Task: estimate the hybrid DFT (HSE06) result for Ca2HoTaO6 (P21/c) (remark: 4f levels left out).
Answer: computed direct band gap 5.73 eV

Q: What does hybrid DFT (HSE06) give for YOBr2 (C2/m)?
A: The computed direct band gap is 3.52 eV.

Q: What does hybrid DFT (HSE06) give for AlSiTe3 (P-31m)?
A: The computed direct band gap is 1.88 eV.

Q: What does hybrid DFT (HSE06) give for Ba2Mn2CuAs3 (P63/mmc)?
A: The computed direct band gap is 1.22 eV.